{"formula": "InGa2As2Sb", "sg": "P3m1", "xc": "DFT-PBEsol", "compression modulus [GPa]": 55}
{"formula": "Cd2Pb3S2Te3", "sg": "R3m", "case": "in the Cd2Hg3S2Te3 lattice", "xc": "DFT-PBEsol", "remark": "without LO-TO splitting", "highest optical phonon frequency at Γ [cm-1]": 261}